crystal & symmetry & system & method & remark & result \\
\hline
Au₂Sn & I4/mmm & (100) facet, 13.0 Å film & r2SCAN+SOC & - & work function φ 4.62 eV \\
BaMg₂Ag₂Ga₂ & R3̄m & (101̄1) facet, 11.6 Å film & optPBE-vdW & - & work function φ 3.68 eV \\
HoAsO4 & I41/amd & (110) surface, 5.0 Å film & DFT (PBEsol) & - & electron affinity χ 6.07 eV \\
Hf2ZnIn & P4/mmm & (110) surface, 10.7 Å film & hybrid DFT (HSE06) & - & calculated band gap 0.00 eV \\
Ti₆ZnTe₂ & P6̄2m & (101̄0) facet, 18.3 Å film & DFT (PBEsol) & - & surface energy 1.48 J/m² \\
Ca₃Mg₂In₂ & - & thin (001)-oriented layer, about 10 Å thick (on the ordered crystal's own axes), with Li for the outermost Ca & hybrid DFT (HSE06) & - & near-Fermi-level density of states (DOS, window half-width ≈ 0.2 eV) 0.538 states/eV per atom \\
Zr2In9 & P-3m1 & - & DFT (r2SCAN) & - & a 6.256 Å; c-axis length 7.802 Å \\
YSO & Cmce & neutral Cu at an interstitial site (Cuᵢ), 36-atom cell & r2SCAN-L & doubtful & total spin magnetic moment of the cell 0.333 μ_B; largest atomic spin magnetic moment 0.089 μ_B \\